First-principles data

## InAl₅ (C2/m, no. 12), +4.5% [001] uniaxial strain, lateral dimensions fixed
DFT-PBE results
mean distance to the nearest neighbour: 2.928 Å
shortest distance from Al to its first shell of neighbours: 2.872 Å
longest distance from Al to its first shell of neighbours: 3.224 Å

## Sr₂TiRuO₆ (I4/m, no. 87), -3.6% (100) biaxial strain, out-of-plane dimension fixed
DFT-PBE results
mean distance to the nearest neighbour: 2.053 Å
shortest distance from O to its first shell of neighbours: 1.893 Å
longest distance from O to its first shell of neighbours: 1.955 Å

## MnS (manganese(II) sulfide) (Cmc2₁, no. 36), +1.5% [100] uniaxial strain, lateral dimensions fixed
DFT-PBEsol results
mean distance to the nearest neighbour: 2.328 Å
shortest distance from S to its first shell of neighbours: 2.328 Å
longest distance from S to its first shell of neighbours: 2.345 Å

## NiS (nickel monosulfide) (Fm-3m, no. 225), +1% (001) biaxial strain, out-of-plane dimension fixed
DFT-PBEsol results
mean distance to the nearest neighbour: 2.328 Å
shortest distance from Ni to its first shell of neighbours: 2.328 Å
longest distance from Ni to its first shell of neighbours: 2.351 Å

## Ti₃IrSi₄ (Pm, no. 6), -3% [001] uniaxial strain, lateral dimensions fixed
DFT-PBEsol results
mean distance to the nearest neighbour: 2.463 Å
shortest distance from Si to its first shell of neighbours: 2.416 Å
longest distance from Si to its first shell of neighbours: 2.686 Å

## laffittite (AgHgAsS₃), +1% (001) biaxial strain, out-of-plane dimension fixed
DFT-PBE results
mean distance to the nearest neighbour: 2.382 Å
shortest distance from As to its first shell of neighbours: 2.287 Å
longest distance from As to its first shell of neighbours: 2.336 Å

## half-Heusler ScNiBi, -2.4% (001) biaxial strain, out-of-plane dimension fixed
DFT-PBE results
mean distance to the nearest neighbour: 2.663 Å
shortest distance from Bi to its first shell of neighbours: 2.663 Å
longest distance from Bi to its first shell of neighbours: 2.663 Å

## WZrS₂Te₂ (P-6m2, no. 187), fixed WMoS₂Te₂ cell
rVV10 results
mean distance to the nearest neighbour: 2.709 Å
mean distance from the Zr site to its 6 nearest neighbours: 2.944 Å

## SbNbC2, sheet, -2.4% uniaxial strain in its plane, at right angles to a shortest lattice vector
DFT-PBEsol results
mean distance to the nearest neighbour: 2.074 Å
height between the outermost atoms: 3.678 Å
shortest distance from Nb to its first shell of neighbours: 2.001 Å
longest distance from Nb to its first shell of neighbours: 2.103 Å
transverse strain in the plane: 1.063 %

## PbWO5 (Pm), on the lattice of SnWO5
DFT-PBEsol results
mean distance to the nearest neighbour: 1.919 Å
mean distance from the Pb site to its 5 nearest neighbours: 2.119 Å

## Ba2ZrHfO6 (P4/mmm), on the lattice of Pb2ZrHfO6
DFT-PBE results
mean distance to the nearest neighbour: 2.253 Å
mean distance from the Ba site to its 12 nearest neighbours: 2.949 Å

## YFeS₃ (Pm-3m, no. 221), fixed LaFeS₃ cell
DFT-PBEsol results
mean distance to the nearest neighbour: 2.439 Å
mean distance from the Y site to its 12 nearest neighbours: 3.186 Å

## TaRhIr₂ (P4/mmm, no. 123), fixed TaRhCo₂ cell
DFT-PBEsol results
mean distance to the nearest neighbour: 2.598 Å
mean distance from the Ir site to its 12 nearest neighbours: 2.605 Å

## PtSSe, two-dimensional structure
DFT-PBE results
mean distance to the nearest neighbour: 2.454 Å
height between the outermost atoms: 2.541 Å
lattice constant a: 3.657 Å
mean distance from the Pt site to its 6 nearest neighbours: 2.465 Å

## BaPb₃ (R-3m, no. 166), +2% [0001] uniaxial strain, lateral dimensions fixed
DFT (LDA) results
mean distance to the nearest neighbour: 3.348 Å
shortest distance from Ba to its first shell of neighbours: 3.594 Å
longest distance from Ba to its first shell of neighbours: 3.659 Å

## ordered Hf₀.₂₅Zr₀.₇₅O₂ (I-42m, no. 121), +1.6% (110) biaxial strain, out-of-plane dimension fixed
DFT-PBE results
mean distance to the nearest neighbour: 2.071 Å
shortest distance from Hf to its first shell of neighbours: 2.055 Å
longest distance from Hf to its first shell of neighbours: 2.067 Å